{"compound": "antipolar orthorhombic (Pbca) Hf0.5Zr0.5O2 with Sn on 6.25% of the cation sites", "system": "clamped to the polar phase's (001) plane at -2% biaxial strain, in its own lowest orientation, one quasi-random Hf15Zr15Sn2O64 cell", "method": "DFT (LDA)", "remark": "not checked against measurements", "relative energy with respect to the ferroelectric Pca2_1 film [meV per formula unit]": -43.9}
{"compound": "hexagonal La2O3", "space_group": "P-3m1", "system": "vanadium (V, which isn't a vacancy) on La's site, net spin 3 μB at charge -1 and 4 μB at charge -2, in a metastable form at charge -2", "method": "DFT (r2SCAN)", "remark": "the host itself traps this carrier about as well; this method missed its lab check", "(-/2-) charge transition level above the VBM [eV]": 4.12, "(-/2-) charge transition level below the CBM [eV]": 0.10}
{"compound": "one Ta atom adsorbed on the Mo(110) slab with an applied equibiaxial tensile strain of 1.5%", "method": "r²SCAN+rVV10", "adatom–Mo bond length (shortest) at the lowest-barrier diffusion transition state [Å]": 2.42, "adatom height at the transition state of the easiest hop, relative to the clean surface's outermost atom [Å]": 1.89, "atoms-in-molecules (AIM) charge at the saddle point of the minimum-barrier hop [e]": 0.25, "magnitude of the adatom's Hirshfeld magnetic moment (spin only) at the easiest hop's transition state [μ_B]": 0.00}
{"compound": "rutile TiO2", "space_group": "P4_2/mnm, no. 136", "system": "gold replacing titanium (Au_Ti), total magnetization (μB): 0 for q = -1, 1 for q = -2", "method": "DFT (r2SCAN)", "remark": "depends on the cell's size; a lower state was found; such barriers missed their lab check, and real ones can be far lower", "classical e⁻ capture barrier (CCD curve crossing, q_initial = -1) [eV]": 0.01, "electron capture barrier from Marcus theory (initial charge state -1) [eV]": 0.01}
{"compound": "the reaction H2* → 2 H* on Si-terminated MnP-type RhSi(011) (axes b < a < c) precovered with 12.6 Si per nm²", "system": "1.58 nm² cell", "method": "r²SCAN+rVV10//rev-vdW-DF2", "remark": "the same calculation in rev-vdW-DF2 missed its lab check on clean surfaces' barriers; the search may have missed a lower arrangement of the layer", "forward barrier Ea,fwd, referenced to the adsorbed reactant [eV]": 0.63, "reverse activation barrier from the separately adsorbed products [eV]": 1.51, "ETS − E(gas-phase reactant) [eV]": 0.56, "change in apparent activation energy relative to the clean surface, both measured from the gas phase [eV]": 0.47}
{"compound": "short-circuited Ir(001)/PbTiO3(001)/Ir(001) capacitor with a tetragonal P4mm film", "system": "16 cation planes thick, TiO2 bottom and PbO top terminations, fcc Ir coherently strained to the film, atomically sharp monodomain model, upward polarization (toward the top interface), layer index counted from the interface P points away from", "method": "r²SCAN+rVV10", "remark": "not checked against measurements", "electronic density of states D(EF) in cation layer 7 [per eV per cation]": 1.9e-06, "electronic density of states D(EF) in cation layer 8 [per eV per cation]": 4.9e-07, "electronic density of states D(EF) in cation layer 9 [per eV per cation]": 2e-06, "electronic density of states D(EF) in cation layer 10 [per eV per cation]": 2.5e-06, "electronic density of states D(EF) in cation layer 11 [per eV per cation]": 4.1e-05, "electronic density of states D(EF) in cation layer 12 [per eV per cation]": 5.3e-05}
{"compound": "MFM capacitor of tetragonal (P4mm) PbZr0.5Ti0.5O3 (001) with its Co-terminated CoAl(001) top and bottom electrodes shorted", "system": "17 cation planes thick, ending in (Zr,Ti)O2, ordered alloy, CsCl-type CoAl strained to fit the film, abrupt single-domain model, at the interface that the polarization points away from", "method": "r²SCAN+rVV10", "remark": "not checked against measurements", "O(film)–Co(electrode) contacts per unit interface area [per nm²]": 12.6, "minimum distance between O in the film and Co in the electrode [Å]": 1.86, "interatomic distance averaged over O(film)···Co(electrode) contacts [Å]": 1.86, "Zr(film)–Co(electrode) contacts per unit interface area [per nm²]": 12.6, "minimum distance between Zr in the film and Co in the electrode [Å]": 2.94, "interatomic distance averaged over Zr(film)···Co(electrode) contacts [Å]": 2.94}
{"compound": "amorphous InGaZnO4", "system": "O atom (bonded to 2 Ga and 1 Zn; 2.82 Å from the defect) at an O vacancy holding one H (charge -1; as H on metal; the missing O was bonded to 1 Ga and 3 Zn; nearest metals Zn at 1.6 Å, Zn at 1.8 Å, Ga at 1.9 Å, Zn at 2.0 Å and In at 3.4 Å)", "method": "HSE06 on r²SCAN geometries", "remark": "such values missed their lab check; a learned potential made the glass; metals trap two of the electrons, and in HSE06 such forms are almost never as stable as charge +1", "¹⁷O quadrupolar coupling constant C_Q [MHz]": 3.22}
{"compound": "zinc-blende ZnSe", "space_group": "F-43m, no. 216", "system": "silver replacing zinc (Ag_Zn), lowest-energy configuration for each charge state", "method": "hybrid DFT (HSE06)", "remark": "not checked against measurements", "algebraically smallest eigenvalue of Pij, the elastic dipole tensor, in the 0 charge state (positive if the crystal expands) [eV]": 0.2, "intermediate eigenvalue of the elastic dipole tensor in charge state 0 (positive for lattice expansion) [eV]": 3.7, "largest principal value of the elastic dipole tensor in charge state 0 (positive for lattice expansion) [eV]": 3.7}
{"compound": "a 3-atom Ta cluster on hydroxylated monoclinic HfO2(-111), with 2.3 terminal OH and 2.3 bridging OH per nm²", "system": "lowest form found, including any reaction with the surface", "method": "r²SCAN+rVV10", "remark": "it reacts with the surface, and a lower structure may well be missing", "shortest Ta-Ta distance in the cluster [Å]": 2.50, "minimum distance to surface O atoms [Å]": 1.86, "net Bader charge of the cluster [e]": 2.61, "Hirshfeld-partitioned net spin moment on the supported cluster [μ_B]": 0.8, "cluster–substrate binding energy excluding the relaxation of the detached cluster (positive = bound) [eV]": 9.71}
{"compound": "(Sr, Sn) co-doped layered hexagonal AlN with 12.5% Sr and 12.5% Sn on the cation sites, layers held flat", "system": "unstressed, disorder represented by a single Al36Sr6Sn6N48 quasirandom cell", "method": "DFT (r2SCAN)", "remark": "not checked against measurements", "E − Ewz [meV per formula unit]": 284.7}
{"compound": "amorphous oxide of In and Zn in the atomic ratio 1:1", "system": "O atom (bonded to 1 In and 2 Zn at 1.89 to 2.06 Å), melt-quench model no. 5, without defects", "method": "r²SCAN with semicore states", "remark": "such values missed their lab check; a learned potential made the glass", "¹⁷O quadrupolar coupling constant C_Q [MHz]": -3.21}
{"compound": "a-InGaZnO (In:Ga:Zn = 3:1:1)", "system": "In atom (bonded to 6 O; 2.88 Å from the defect) at an O vacancy holding two H (charge 0; as two H on metals; the missing O was bonded to 4 In; nearest metals In at 2.1 Å, In at 2.2 Å, In at 2.4 Å, In at 2.6 Å and In at 3.8 Å)", "method": "LAK on r²SCAN geometries", "remark": "such values missed their lab check, which had only other elements; a learned potential made the glass; the structure isn't a minimum in HSE06", "¹¹⁵In nuclear quadrupole coupling constant (C_Q) [MHz]": 227}
{"compound": "Nb-substituted perovskite KTaO3 (1 Nb on Ta sites per 8 formula units)", "system": "R3m, fully optimized at zero pressure, pseudocubic axes ordered a ≤ b ≤ c, single-domain fixed-cell response at 0 K", "method": "r²SCAN+rVV10 with PBEsol's Born charges and ε∞", "remark": "this method missed its lab check; functionals disagree on whether it's polar; the soft mode is very sensitive to the pseudopotentials; seems to include a switch that may be irreversible; the cell is polar, so this may be a frozen ferroelectric's response", "c-axis relative permittivity between −1 and +1 MV/cm": 166, "field-induced polarisation along c at 1 MV/cm, stiffer sense [μC cm⁻²]": 10.68, "stored energy density at 1 MV/cm along c (stiffer field polarity) [J/cm³]": 4.24, "induced dipole moment per unit volume at 1 MV/cm along +c or −c, whichever is dielectrically softer [μC cm⁻²]": 18.57, "stored energy density at 1 MV/cm along c (softer field polarity) [J/cm³]": 3.96}
{"compound": "otherwise H-covered Si(110)", "system": "reaction SiH2Cl2(g) → SiHCl2* + H* (dissociative adsorption) at two top atoms that face each other across a trough (bare Si and bare Si), 1.25 nm² cell", "method": "r²SCAN+rVV10", "d(Si–Si) at the TS (bond formed) [Å]": 2.99, "transition-state interatomic distance of the H–Si bond made in the reaction [Å]": 2.25, "TS bond length of the Si–H bond that is cleaved [Å]": 1.54, "lower bound on the size of the imaginary frequency along the reaction coordinate at the TS [cm^-1]": 237}
{"compound": "cluster of 4 Mg atoms on the clean W termination of WC(0001)", "system": "lowest-energy structure found, unreacted with the surface", "method": "RPBE", "remark": "the same calculation in r2SCAN+rVV10 missed its lab check; the program warned about an electronic state", "single-atom removal energy, referenced to an isolated adatom on the surface [eV]": 0.38}
{"compound": "2H-MoS2", "system": "lanthanum replacing molybdenum (La_Mo), chemical potentials referenced to the elemental phases", "method": "hybrid DFT (HSE06)", "remark": "not converged with the cell's size; a hybrid suits this metal reservoir poorly; not checked against measurements", "stable charge state q at midgap EF [e]": -1}
{"compound": "monoclinic AuAl", "space_group": "P2_1/m, no. 11", "system": "N at a vacancy of Au near Au on Al's site, replacing one 2e Al atom whose nearest neighbor is Au at 2.59 Å, cell with β = 92°", "method": "DFT (r2SCAN)", "remark": "may depend on the cell's size; probably only metastable against splitting into two defects", "distance from the N defect atom to the nearest Au site of the perfect lattice [Å]": 1.70}
{"compound": "HfZrO4", "space_group": "P-1, no. 2", "system": "palladium interstitial (Pd_i), chemically ordered alloy", "method": "DD-RSH-CAM", "remark": "a lower state may be missing; this method missed its lab check on levels", "ZPL for capture of a valence-band hole (initial charge state +1) [eV]": 3.58, "lattice relaxation energy for hole capture by the +1 charge state [eV]": 1.45, "peak emission energy Eem for hole capture at charge +1 (if radiative) [eV]": 2.13, "full width at half maximum of the emission band at 300 K for hole capture at charge +1 [eV]": 0.78}
{"compound": "TS3 (aqueous Ta–O cleavage by HF2⁻, TaO(OH)2-OTaO(OH)2 cluster model of Ta2O5)", "system": "4 further explicit waters, etchant at 1 mol/L, a path on which the metal first binds the new group; at this point: 2 H transfers", "method": "B3LYP-D4/C-PCM", "interatomic distance r(Ta-O) for the bond to the departing group [Å]": 2.007, "absolute value of the imaginary frequency [cm^-1]": 692}
{"compound": "amorphous In-Ga-Zn oxide (In:Ga:Zn = 1:2:1)", "system": "Zn atom (bonded to 3 O; to 4 O without the defect; 3.24 Å from the defect) at an O vacancy (charge +2; the missing O was bonded to 2 Ga and 1 Zn; nearest metals Ga at 1.9 Å, Zn at 2.3 Å, Ga at 2.6 Å, Zn at 3.2 Å and Zn at 3.2 Å)", "method": "DFT (r2SCAN)", "remark": "such values missed their lab check; a learned potential made the glass", "zinc-67 quadrupolar coupling C_Q [MHz]": 52.8, "asymmetry parameter of the nuclear quadrupole interaction": 0.14}
{"compound": "[Ce(H2O)8]^3+ + CHO2^- <=> [Ce(CHO2)(H2O)7]^2+ + H2O (aqueous)", "system": "ligand, in any protonation state: formate", "method": "ωB97M-V/C-PCM//B3LYP-D4 with no outer waters", "remark": "the same calculation in ωB97M-V/SMD missed its lab check", "log₁₀ K_bind (25 °C)": 11.8}
{"compound": "p(2×2) asymmetric-dimer phase of clean Si0.5Ge0.5(100)", "system": "surface Si atom (bonded to 3 Ge, and to C of the adsorbate; 0.4 Å below the adsorbate-free surface's top heavy atom) beside reacted AlMe2(OiPr) (split into C4H10AlO (on Ge and Si) and CH3 (on Si)), at a coverage of 0.82/nm²", "method": "HSE06 ΔSCF on r²SCAN+rVV10 geometries", "remark": "its lab check passed, but had no case like this; one random arrangement of the alloy; other products may be lower", "Si 2p3/2 BE (vs. E_vac of the adsorbate-free surface, one-point calibration to experiment) [eV]": 104.43, "Si 2p3/2 relative binding energy (substrate line set to zero) [eV]": 0.21}
{"compound": "reaction AlH(CH3)2* → AlH(CH3)* + CH3* on Al/Sc-terminated Al3Sc(111) precovered with 2.5 (MeCp) per nm²", "system": "surface cell area 2.03 nm²", "method": "r²SCAN+rVV10//rev-vdW-DF2", "remark": "the same calculation in rev-vdW-DF2 missed its lab check on clean surfaces' barriers; the surface itself rearranges; may include a further rebuilding of the surface", "reverse activation barrier from the separately adsorbed products [eV]": 0.71, "ETS − E(gas-phase reactant) [eV]": -0.80}
{"compound": "near-interface Si vacancy in Si4O5N2/Si(001)", "system": "3.3 Å into the Si from interface 2, at a site bonded to 4 Si", "method": "TASK", "remark": "one site in one model; includes a wider rearrangement of the stack; the carrier is trapped on other atoms nearby; its rebonding leaves an atom further out short of a bond; not converged with the cell's size; a broken-symmetry spin state; the same calculation in HSE06 missed its lab check", "effective electron correlation energy, U_eff, of the defect in charge state +1 [eV]": 0.54, "effective electron correlation energy, U_eff, of the defect in charge state 0 [eV]": 0.92, "effective electron correlation energy, U_eff, of the defect in charge state -1 [eV]": -0.10}
{"compound": "In2O3 (cubic, Ia-3) with a substitutional Bi content of 4.8×10²⁰/cm³ (1.56% of In lattice sites)", "system": "periodic array of neutral dopants, site beside 6 O, at the undoped r2SCAN lattice, a competing form, moved to the site beside 6 O, site symmetry 2", "method": "DFT (r2SCAN)", "remark": "not checked against measurements", "energy relative to the preferred form with site symmetry -3 [eV]": 0.01, "mean Bi nearest-neighbour bond length [Å]": 2.313, "shortest nearest-neighbour bond length at the bismuth atom [Å]": 2.251, "longest first-neighbour distance around the bismuth atom [Å]": 2.361, "distance of Bi from the ideal lattice position [Å]": 0.03}
{"compound": "adsorbed iodine atom on a ruthenium (0001) surface already bearing 2.5 acetylacetonate groups per square nanometer", "system": "1.59 nm² cell, acac: acetylacetonate", "method": "rev-vdW-DF2", "net charge of the adsorbed species by Bader analysis [e]": -0.22, "adsorbate-induced work function change [eV]": -0.09, "highest harmonic wavenumber of the adsorbate [cm^-1]": 123}
{"compound": "fragmentation of an isolated TiCl3(NCO) molecule into TiCl3⁻ and NCO upon electron attachment", "method": "CCSD(T)//ωB97X-D3(BJ)", "remark": "not checked against measurements; some of this molecule's thresholds have a large triples correction", "0 K thermochemical threshold energy [eV]": 2.24}
{"compound": "amorphous In-Ga oxide (In:Ga = 1:5)", "system": "O atom (bonded to 3 Ga; 2.85 Å from the defect) at interstitial H (charge -1; as a hydroxyl; nearest metals Ga at 2.2 Å, Ga at 2.4 Å, In at 2.7 Å, In at 3.0 Å and Ga at 3.2 Å)", "method": "HSE06 on r²SCAN geometries", "remark": "such values missed their lab check; a learned potential made the glass; metals trap two of the electrons, and in HSE06 such forms are almost never as stable as charge +1; includes a lasting rearrangement of the glass", "¹⁷O quadrupolar coupling constant C_Q [MHz]": 4.93}
{"compound": "the aqueous conversion of [Pb(C2H3N3)2(H2O)3]²⁺ (roughly square pyramidal, singlet, ligand bound by 2 ring N, protonated at ring N ×2) to [Pb(C2H3N3)2(H2O)2]²⁺ (seesaw, singlet, ligand bound by 2 ring N, protonated at ring N ×2)", "system": "balanced by liquid water; ligand, in any protonation state: 1,2,4-triazole", "method": "ωB97M-V/SMD//B3LYP-D4 with no outer waters", "remark": "not checked against measurements", "standard free energy change ΔG° at 25 °C [kJ/mol]": -3.0}
{"compound": "amorphous Ga2O3", "system": "O atom (bonded to 3 Ga; 3.52 Å from the defect) at interstitial H (charge +1; as a hydroxyl; nearest metals Ga at 2.4 Å, Ga at 2.5 Å, Ga at 2.8 Å, Ga at 3.0 Å and Ga at 3.1 Å)", "method": "DFT (r2SCAN)", "remark": "not checked against measurements; a learned potential made the glass; includes a lasting rearrangement of the glass; without the cell's charged background, about 0.2 eV higher per unit of positive charge; with the core hole its sign may differ", "initial-state O 1s core-level shift (CLS) from the mean O binding energy in the defect-free film [eV]": 0.36, "initial-state chemical shift of the O 1s XPS binding energy from the same atom's defect-free value [eV]": -0.01}
{"compound": "sublimation 1/2 Ga2(C2H6NO)2(Et)4(s) → GaC6H16NO(g) (C2H6NO has SMILES NCC[O-])", "system": "molecular solid in P21/c, primitive cell of 2 formula units, assumed to pack like the corresponding aluminum compound", "method": "r²SCAN+rVV10//rev-vdW-DF2", "remark": "the same calculation in rev-vdW-DF2 missed its lab check on differences between like compounds; the molecule's bonding changes as it leaves the crystal", "E_sub (no ZPE or thermal corrections) [kJ/mol]": 124.1, "enthalpy of sublimation at 298 K [kJ/mol]": 119.9}